Simulation summary

When a tungsten dopant on a boron site (WB) in monoclinic Al7BN8 in Cm, monoclinic (an ordered alloy) is calculated with HSE06 (remark: spin-orbit coupling matters here, and is left out; not converged with the cell's size; less sure for a partly filled d or f shell; a charge may not be stable; the carriers may be the host's own; the host's gap may be too narrow), the (1-/3-) transition level above the valence band is 4.97 eV and the (1-/3-) transition level below the conduction band is 0.07 eV. When the wet-etch step in which H3PO4 and H3O⁺ in water jointly break the Si-N bond of the SiCN cluster model Si(CH3)(OH)2-NHSiH3 (3 further explicit waters, etchant at 1 mol/L, its parts already together, associative path) is calculated with ωB97M-V/SMD//B3LYP-D4 (remark: this method missed its lab check), the electronic energy of the reactant complex relative to the isolated reactants is -76.5 kJ mol⁻¹, the electronic energy of the first transition state (Si-O bond formation) relative to the separated reactants is -47.3 kJ mol⁻¹, the E_elec rel. to isolated reactants (INT, adduct) is -82.2 kJ mol⁻¹, the ΔE_elec of the Si–N bond-breaking transition state TS2 vs. separated reactants is -72.4 kJ mol⁻¹ and the electronic energy of the post-reaction complex with respect to the separated reactants is -128.8 kJ mol⁻¹. We ran r²SCAN+rVV10 on O-precovered W(110) (θ_O = 0.5 ML, 2×1, threefold hollows) after F adsorption to a coverage of 21.2 nm⁻² (1.13 nm² cell) (remark: a rebuilt layer, which a real surface needn't reach) and found that its mean QTAIM (Bader) atomic charge in the starting surface, surface W subsequently bonded to 1 added F is 0.46 e, its mean QTAIM (Bader) atomic charge of surface W in the modified surface, 1 added F attached is 0.76 e, its pre-modification mean length of intact back-bonds to O and W at surface W sites that receive 1 added F is 2.607 Å and its modified-surface average length of uncleaved back bonds to oxygen and tungsten, for surface tungsten bound to 1 of the introduced fluorine atoms is 2.598 Å. When an O atom (bonded to 1 Ga and 2 Zn; 3.77 Å from the defect) at interstitial H (charge +1; as a hydroxyl; nearest metals Ga at 2.4 Å, Zn at 2.4 Å, Zn at 2.5 Å, Ga at 2.6 Å and Zn at 2.7 Å) in amorphous Ga-Zn oxide (Ga:Zn = 1:5) is calculated with LAK on r²SCAN geometries (remark: such values missed their lab check; a learned potential made the glass), the C_Q (e²qQ/h) of ¹⁷O is 3.91 MHz. We ran LAK on r²SCAN geometries on an O atom (bonded to 3 Ga; 2.95 Å from the defect) at interstitial H (charge +1; as a hydroxyl; nearest metals Ga at 2.4 Å, Ga at 2.5 Å, Ga at 2.9 Å, Ga at 3.0 Å and Ga at 3.0 Å) in amorphous Ga-Zn oxide (Ga:Zn = 5:1) (remark: such values missed their lab check; a learned potential made the glass) and found that its C_Q (e²qQ/h) of ¹⁷O is 5.14 MHz. When the recoil ejection of Cl from the surface of rearranged form of bare β-Ga2O3(010), then modified (O replaced by 2 Cl: 0.7 per nm²) (kick along the outward normal to the Cl atom, which has 2 Cl-Ga bonds to the surface and is outermost, 1.37 nm² cell at 0 K) is calculated with RPBE on r²SCAN geometries (remark: not checked against measurements), the ΔE for removal of neutral Cl to infinity (all atoms frozen) is 4.12 eV. When an O atom (bonded to 1 In, 1 Ga and 1 Zn at 1.93 to 2.13 Å) in amorphous In-Ga-Zn oxide (In:Ga:Zn = 2:1:3) (defect-free, quenched sample 3) is calculated with r2SCAN (remark: such values missed their lab check; a learned potential made the glass), the C_Q (e²qQ/h) of ¹⁷O is -2.88 MHz and the asymmetry parameter of the nuclear quadrupole interaction is 0.68. When the reaction I2* → 2 I* on Al/Rh-terminated RhAl(110) is calculated with r²SCAN+rVV10//rev-vdW-DF2 (remark: the same calculation in rev-vdW-DF2 missed its lab check; no saddle, as the path falls straight to the products; a reactant or product has no intact minimum), the energy of the highest point on the proposed path relative to the gas-phase reactant is -1.68 eV. When an O atom (bonded to 2 In and 1 Ga; 2.94 Å from the defect) at an O vacancy with one H 3.5 Å away (charge -1; as H on metal; the missing O was bonded to 1 Ga and 3 Zn; the metals nearest to the vacant site are Zn at 1.5 Å, Ga at 1.7 Å, Zn at 2.0 Å, In at 3.3 Å and Ga at 3.5 Å) in amorphous phase of In-Ga-Zn-O with 3:2:1 cation stoichiometry is calculated with r2SCAN (remark: not checked against measurements; a learned potential made the glass; metals trap two of the electrons, and in HSE06 such forms are almost never as stable as charge +1; without the cell's charged background, about 0.2 eV higher per unit of positive charge; with the core hole its sign may differ), the O 1s XPS binding energy shift (initial-state approximation) referenced to the mean of all O sites in the defect-free film is -0.23 eV and the ΔEB(O 1s, initial state) with respect to the same site in the defect-free cell is -0.07 eV. We ran r2SCAN on an O atom (bonded to 1 In and 2 Zn; 2.91 Å from the defect) at an O vacancy (charge +2; the missing O was bonded to 3 In and 1 Zn; nearest metals Zn at 2.1 Å, In at 2.3 Å, In at 2.4 Å, In at 2.6 Å and Ga at 3.8 Å) in amorphous phase of In-Ga-Zn-O with 3:1:1 cation stoichiometry (remark: not checked against measurements; a learned potential made the glass; without the cell's charged background, about 0.2 eV higher per unit of positive charge; with the core hole its sign may differ) and found that its O 1s XPS binding energy shift (initial-state approximation) referenced to the mean of all O sites in the defect-free film is -0.39 eV and its ΔEB(O 1s, initial state) with respect to the same site in the defect-free cell is 0.27 eV. When a lithium dopant on a carbon site (LiC) in 4H-SiC (4H polytype, quasi-cubic (k) C site, charge +1, Li relaxed off the site, like an interstitial beside a vacancy) is calculated with r2SCAN, the interatomic distance between Li and the closest of the carbon atoms neighboring it or its unrelaxed position is 1.90 Å, the radial force constant for the shortest Li–C contact (counting C atoms neighbouring Li or its unrelaxed site) is 5.5 eV/Å², the Li–C distance for the 2nd to 3rd nearest C atoms among the neighbors of Li and of its initial site is 1.94 Å, the longitudinal force constant between Li and each of the 2nd to 3rd nearest C atoms neighboring it or its starting site is 4.4 eV/Å², the d(Li–Si) for the 2 closest Si neighboring Li or its starting site is 2.21 Å and the k_stretch(Li–Si) for the 2 nearest Si neighbouring Li or its starting site is 6.0 eV/Å². We ran harmonic transition-state theory on RPBE//rev-vdW-DF2 on the Ni(PF3)4* → Ni(PF3)3* + PF3* step on a mixed Ni/Si-terminated NiSi(111) slab carrying 5.2 co-adsorbed Cl per nm² (1.54 nm² cell) (remark: the barrier may be too high, as the path starts above the reactants' lowest state; the layer rearranges into a higher form than its reference, and a lower one may exist; the search may have missed a lower arrangement of the layer; may be too fast, as any rise to the separated fragments isn't counted) and found that its decadic logarithm of the reactive sticking coefficient at 300 °C in the absence of blocking by the layer is -20.6. When near-interfacial V_O defect with one S atom added, a-HfO2 on a-In2O3 (6.5 Å into the amorphous In2O3 from interface 1) is calculated with TASK (remark: one site in one model; the glass itself may hold the carrier; the same calculation in HSE06 missed its lab check), the trap energy ET − EV for the +2/0 transition, with respect to the a-In2O3 valence band is 0.52 eV. When a free-standing (001) slab of polar orthorhombic (Pca21) Hf0.5Zr0.5O2 with 6 cation layers (polar axis c, Hf and Zr in alternate planes, with 1 HF taken up on each face per 26 Å² cell, faces named by its polarization as cut) is calculated with LDA on r²SCAN+rVV10 geometries (remark: not checked against measurements; the film left that phase as it relaxed, and what it became depends on the search; sensitive to the arrangement of H), the electron potential energy in vacuum outside the positive polar surface minus that outside the negative one is -0.33 eV. We ran r²SCAN+rVV10 on the ligand transfer F* + Hhfac → hfac* + HF, which hands hfac to a top Zr atom (originally bonded to 6 F) on amorphous ZrF4 (1.39 nm² cell) (remark: this method missed its lab check on barriers; one site of one small amorphous model; other bonds change too; the saddle may be that of another motion) and found that its maximum energy climb along the path through desorption, from any state to a later one is 1.26 eV. When the adsorbed product of the step O-H* + SiH3(NiPr2) → O-SiH3* + HNiPr2 on hydroxylated rutile SnO2(110) (OH_t 4.7 nm⁻², OH_br 4.7 nm⁻²) (coverage 0.78 per nm²) is calculated with r²SCAN on r²SCAN+rVV10 geometries (remark: the product may have lower forms), the adsorption-induced vacuum level shift ΔE_vac (relative to the surface without adsorbate) is 0.09 eV. When an O atom (bonded to 2 In and 2 Ga; 2.80 Å from the defect) at an O vacancy (charge +2; the missing O was bonded to 1 In and 2 Ga; nearest metals In at 1.8 Å, Ga at 2.2 Å, Ga at 2.5 Å, In at 3.2 Å and Ga at 3.5 Å) in amorphous phase of In-Ga-Zn-O with 1:4:1 cation stoichiometry is calculated with r2SCAN (remark: such values missed their lab check; a learned potential made the glass; includes a lasting rearrangement of the glass), the C_Q (e²qQ/h) of ¹⁷O is 4.67 MHz and the asymmetry parameter of the nuclear quadrupole interaction is 0.21. We ran harmonic transition-state theory on r²SCAN+rVV10//rev-vdW-DF2 on the reaction SiH3Cl* → SiH2Cl* + H* on Co/Si-terminated CoSi(100) precovered with 3.2 Me-amd per nm² (1.56 nm² cell, Me-amd: N,N'-dimethylacetamidinate) (remark: the same calculation in rev-vdW-DF2 missed its lab check on clean surfaces' barriers; the layer rearranges into a lower form than its reference; the layer has a lower arrangement that the search missed; the surface itself rearranges; the layer rearranges into a higher form than its reference, and a lower one may exist; the slab's lower magnetic state isn't used) and found that its log10 of the reverse rate constant in s⁻¹ at 300 °C, per site at unit coverages is 6.0. When gold at a substitutional site (AuC) in cubic diamond (C) (net spin 2 μB at charge -1 and 1 μB at charge -2) is calculated with HISS (remark: from an extrapolated curve; such barriers missed their lab check, and real ones can be far lower), the classical electron-capture energy barrier from the crossing of the configuration-coordinate curves, initial charge -1 is 1.06 eV. When an O atom (bonded to 1 In and 2 Ga; 3.76 Å from the defect) at interstitial H (charge +1; as a hydroxyl; nearest metals Ga at 2.4 Å, Ga at 2.7 Å, In at 2.8 Å, In at 2.8 Å and In at 2.8 Å) in indium gallium oxide (amorphous, 1 In per 1 Ga) is calculated with HSE06 on r²SCAN geometries (remark: such values missed their lab check; a learned potential made the glass), the C_Q (e²qQ/h) of ¹⁷O is 5.18 MHz. When the complex formed by a sulfur dopant on an oxygen site and a boron dopant on a silicon site (SO–BSi) in α-quartz SiO2 (charge 0, spin 1/2, about C1 symmetry, nucleus: O with 1 B at 1.37 Å and 1 Si at 1.60 Å, 2.96 Å from the atom with the most spin) is calculated with DD-PBE0 on HSE06 geometries, the isotropic part of the ¹⁷O hyperfine tensor is -4.58 MHz, the ¹⁷O anisotropic HFCC A_aniso (A∥ = A_iso + 2A_aniso) is -3.26 MHz, the eQV_zz/h at the ¹⁷O nucleus is -6.55 MHz and the local spin population from Voronoi analysis is 0.020 electrons. When the aqueous equilibrium [Cu(NO3)2(H2O)2]⁻ + NO3⁻ ⇌ [Cu(NO3)3]²⁻ + 2 H2O (ligand, in any protonation state: nitrate) is calculated with LC-ωPBE-D3(BJ)/SMD//B3LYP-D4 with no outer waters (remark: the same calculation in ωB97M-V/SMD missed its lab check; the method's mean absolute error on like measurements is 10.4 log units), the log stability constant (log₁₀ K) at 25 °C is 0.9. When an In atom (bonded to 5 O at 2.00 to 2.31 Å) in amorphous phase of In-Ga-Zn-O with 10:1:1 cation stoichiometry (defect-free, quenched sample 7) is calculated with r2SCAN (remark: such values missed their lab check, which had only other elements; a learned potential made the glass), the ¹¹⁵In NQCC (C_Q) is -351 MHz and the asymmetry parameter of the nuclear quadrupole interaction is 0.36. When a surface Zn atom (bonded to 4 O, and to O of the adsorbate; 1.1 Å below the adsorbate-free surface's top heavy atom) beside adsorbed atomic O on hydroxylated wurtzite ZnO(0001) with a bridging OH density of 5.6 × 10¹⁴ cm⁻² (coverage 0.92 per nm²) is calculated with r²SCAN on r²SCAN+rVV10 geometries (remark: the slab has an unscreened polarization field; a bond of the surface opens), the net Bader charge of the zinc atom in the ground state is 1.33 e and the Bader charge of Zn with the core hole (hole charge included) is 1.90 e.